{"compound": "CSiO4", "space_group": "I-4, No. 82", "method": "MACE-MPA-0 (machine-learned potential)", "volume [Å³ per atom]": 10.8}
{"compound": "AlB2N3", "space_group": "C2/m, No. 12", "system": "at 1 GPa", "method": "rev-vdW-DF2", "volume [Å³ per atom]": 10.1}